Computed values

PBE+D3 run on Ga5P2As2Sb(11-20) surface (R3m, rhombohedral), 4.1 Å film finished: ionization energy = 5.33 eV
DFT-HSE06 run on PbSnSSe(11-20) surface (R3m, rhombohedral), 4.3 Å film finished: ionization energy = 5.13 eV
DFT (LDA) run on ordered ZnS0.8Te0.2(100) surface (I-4m2, tetragonal), 5.8 Å film finished: ionization energy = 5.16 eV
DFT-PBEsol run on Li2GeO3(100) surface (Cmc21, orthorhombic), 9.6 Å film finished: ionization energy = 6.23 eV
RPBE+D3 run on Ga5PAs2Sb2 (Imm2), (100) surface, 8.3 Å film finished: ionization energy = 4.79 eV
rVV10 run on W2Mo3S3Se7 (Cm, monoclinic), freestanding sheet, 1 layer (remark: doubtful) finished: ionization energy = 5.58 eV
rev-vdW-DF2 run on 1T-SnSe2 (P-3m1), sheet, 4 layers finished: ionization energy = 6.07 eV
DFT-PBEsol run on SnGeSb2Te5(010) surface (Cm, monoclinic), 12.4 Å film finished: ionization energy = 4.48 eV